First-principles data

Within PBEsol on HSE06 geometries, a vacancy of Sn in rutile SnO2 [P42/mnm] (charge -2, spin 1, about Ci symmetry, nucleus: Sn with 6 O at 2.02 to 2.08 Å, 2.07 Å from the atom with the most spin, mean of 2 alike) (remark: this charge is never the stable one; the isotropic part lacks core polarization) is found to have an isotropic ¹¹⁹Sn hyperfine coupling a of 125 MHz and an axial ¹¹⁹Sn hyperfine coupling b (A∥ = a + 2b) of 1.99 MHz.